Compound  Symmetry  Method  Mean electron effective mass [m_e]
CuYTe2  #156  r2SCAN+rVV10  0.56
ZrSi2O6  #15  HSE06 with spin-orbit coupling where it matters, over all directions  6.81
ZnTa2O6  Pbcn  HSE06 with spin-orbit coupling where it matters, over all directions  1.94
BaSiN2  #64  r2SCAN, without spin-orbit coupling, over all directions  0.98
RhZnNa2O4  #13  r²SCAN  8.83
ordered Ag2Ge0.875Si0.125O3  #1  r2SCAN, without spin-orbit coupling, over all directions  0.46
distrontium cerium oxide (Sr2CeO4)  #55  r²SCAN  28.96
BiGdSe3  #160  r2SCAN+rVV10  0.41